Crystal & Symmetry & System & measured & Theory & Computed band gap [eV] \\
\hline
SnAsSe$_{3}$ & P6$_{3}$mc & 2D slab, 2 monolayers & - & MS-PBEl & 0.00 \\
Y$_{6}$C$_{2}$NTe$_{3}$ & C2/m & (0 1 0) surface plane, 11.3 Å thick & - & r2SCAN meta-GGA & 0.00 \\
Sb$_{6}$S$_{2}$Se$_{2}$Te$_{5}$ & C2/m & 2D slab, thickness 1 layer & - & HSE06+D3(BJ) & 1.00 \\
Ir$_{2}$Si & Pnma & - & - & N12 & 0.00 \\
CaYCu$_{2}$Ga$_{4}$ & Amm2 & (1 1 0) surface plane, 3.6 Å thick & - & HSE06 hybrid DFT & 0.00 \\
Co$_{2}$GaGe & Fm$\bar{3}$m & - & - & HSE12s & 0.00 \\
δ-Pd$_{2}$Al$_{3}$ & P$\bar{3}$m1 & (10$\bar{1}$0) surface plane, 10.9 Å thick & - & DFT (PBEsol) & 0.00 \\
CdPbSn$_{2}$Be$_{2}$Se$_{6}$ & Pm & - & - & HSE06 hybrid DFT & 0.41 \\
Ti$_{2}$VSi$_{3}$ & Amm2 & (0 1 0) surface plane, 5.6 Å thick & - & HISS & 0.00 \\
TiW$_{2}$Mn & - & film with its surfaces parallel to the (110) planes, thickness t ≈ 9 Å & - & PBEsol+DMFT & 0.00 \\
InAl$_{4}$P$_{3}$Sb$_{2}$ & R3m & (11$\bar{2}$0) surface plane, 8.2 Å thick & - & sX-LDA & 1.26 \\
ordered In$_{0.5}$Ga$_{0.5}$As & I$\bar{4}$2d & - & In0.5Ga0.5As (alloy, F-43m): band gap 0.75 eV & HSEsol & 0.66 \\
LaPtBN & P4/nmm & (1 0 0) surface plane, 9.5 Å thick & bulk LaPtBN (P4/nmm): band gap 0 eV (a metal, no gap) & r2SCAN meta-GGA & 0.00 \\
ordered Hg$_{0.4}$Zn$_{0.6}$S & Imm2 & (1 0 0) surface plane, 7.8 Å thick & - & HISS+SOC & 2.96 \\
Hf$_{2}$ZrPt$_{3}$Al$_{3}$ & Amm2 & - & - & MS2 & 0.00 \\
Ti$_{2}$VSn & - & film with its surfaces parallel to the (110) planes, thickness: approx. 12 Å, indexing: ordered cell, substitution: Pb for outermost Sn & - & BEEF-vdW & 0.00 \\
Zn3AsPO8 & P1 & - & - & DFT (PBEsol) & 2.39 \\
AlB$_{2}$As$_{3}$ & I$\bar{4}$m2 & (1 0 0) surface plane, 5.3 Å thick & - & TASK & 0.00 \\
IrBiSe & P2$_{1}$/c & (1 0 0) surface plane, 12.7 Å thick & - & HSE06 hybrid DFT & 0.38 \\
MgNi2Al & Fm-3m & - & - & mBEEF & 0.00 \\
Ca3Rh & Pnma & - & - & r2SCAN meta-GGA & 0.00 \\
Ti$_{3}$Ru$_{4}$Al & I4/mmm & (1 0 0) surface plane, 10.7 Å thick & - & HSE06 hybrid DFT & 0.00 \\
Sc2AgGa2 & P4/mbm & (100) surface, 10.1 Å film & - & DFT-LDA & 0.00 \\
PtAu$_{4}$Ag$_{4}$ & I4/mmm & (1 1 0) surface plane, 12.1 Å thick & - & SOGGA & 0.00 \\
SnPbTi$_{2}$O$_{6}$ & I4mm & - & - & mBJ & 1.74 \\
MgCd2S3 & Cmc21 & (100) surface, 12.2 Å film & - & HSEsol+SOC & 3.10 \\
CaMgZn$_{2}$Al & I$\bar{4}$m2 & (1 0 0) surface plane, 6.3 Å thick & - & HSE06 hybrid DFT & 0.00 \\
MgAg$_{2}$TeSe$_{4}$ & Imma & (1 1 0) surface plane, 13.9 Å thick & - & HSE06 hybrid DFT & 0.00 \\
La$_{2}$ZnIn & P4/mmm & (1 1 0) surface plane, 10.6 Å thick & - & HSE12 & 0.00 \\
NbCuAl & I4mm & (100) surface, 7.2 Å film & - & DFT (PBEsol) & 0.00 \\
AgPdAl3 & P3m1 & - & - & HSE06 hybrid DFT & 0.00 \\
Ti2TaSi5Ge & P1 & - & - & HSE06 hybrid DFT & 0.00 \\